First-principles data

amorphous InGaZnO4, Zn atom (neighbours O at 1.94, 2.08 and 2.10 Å; H at 1.60 Å; nearest metal In at 2.88 Å; 1.6 Å from the defect) at interstitial H (charge -1; as H on metal; nearest metals Zn at 1.6 Å, In at 2.0 Å, Zn at 2.5 Å, Zn at 2.5 Å and Ga at 3.0 Å)
functional: r2SCAN ΔSCF
remark: not checked against measurements; a learned potential made the glass; usually not the lowest form at this charge; without the cell's charged background, about 0.2 eV higher per unit of positive charge
core-level Zn 2p binding-energy shift (relative to its element's mean in the defect-free film): 0.30 eV